Ta<sub>2</sub>CoIr<sub>3</sub> [R-3m, #166]
functional: AM05
formation energy: -0.30 eV/atom